First-principles data

Crystal & Symmetry & System & Theory & Result \\
\hline
InAsS & P21/m & - & HSE06 & calculated widest gap near the Fermi level 0.442 eV; calculated gap between filled and empty levels 0.442 eV \\
V2MgO2F8 & - & Va_{F}^0 (site 2 of 3) in a sheet, 26-atom cell & HSE03 & calculated widest gap near the Fermi level 3.188 eV; calculated gap between filled and empty levels 0.256 eV; net spin moment of the cell 1 μB; largest spin moment on one atom 0.430 μB \\